DFT results

| Compound | Symmetry | Functional | Lattice constant a [Å] | Lattice constant c [Å] | Density [g/cm³] | Mean distance to the nearest neighbour [Å] | Shortest distance between two atoms [Å] |
|---|---|---|---|---|---|---|---|
| trigonal Co5Fe | No. 164 | PBEsol | 3.922 | 4.814 | 9.076 | 2.387 | 2.384 |